ordered CaRu$_{2}$GeAs$_{0.5}$P$_{0.5}$ in #38 by DFT (LDA) => density of states within about 0.4 eV of the Fermi energy 0.465 states/eV per atom, formation energy referenced to the I4mm phases of CaRu$_{2}$GeAs and CaRu$_{2}$GeP 0.758 meV per atom
intermetallic Y$_{2}$ScAl$_{6}$ in #191 by hybrid DFT (HSE06) => average volume per atom 20 Å³ per atom
Lu2Mn3Fe in R-3m by DFT (r2SCAN) => density of states within about 0.2 eV of the Fermi energy 1.109 states/eV per atom, spin polarisation near the Fermi level -68.45 %, maximum spin magnetic moment on a single atom 3.649 μ_B
Ga$_{4}$PBiSb$_{2}$ in #25 by SevenNet-0 (machine-learned potential) => lowest q = 0 optical phonon frequency ν$_{opt}$ (minus sign if imaginary) 41.23 cm⁻¹